| crystal | symmetry | method | result |
|---|---|---|---|
| Zn6PdSc2 | C2/m | r²SCAN | average Bader volume per Sc atom 12.2 Å3; average Bader volume per Pd atom 22.1 Å3; average Bader volume per Zn atom 16.5 Å3 |
| PbNa2O3 | C2/m | r2SCAN + spin-orbit coupling | spin-splitting energy ΔE (VB) 0.00 meV; spin-splitting parameter α of the valence band 0.00 eV Å; conduction-band spin splitting Δc 0.00 meV; spin-splitting coefficient α for conduction electrons 0.00 eV Å |